DFT results

We ran r²SCAN on Ge5Nd2Ru3 [Ibam, No. 72] and found that its mean Bader basin volume (Nd) is 18.8 Å³, its mean Bader basin volume (Ru) is 19.1 Å³ and its mean Bader basin volume (Ge) is 17.3 Å³. We ran r2SCAN+rVV10 on NSnSr3 [P-1, No. 2] and found that its mean Bader basin volume (Sr) is 22.4 Å³, its mean Bader basin volume (Sn) is 57.4 Å³ and its mean Bader basin volume (N) is 24.0 Å³.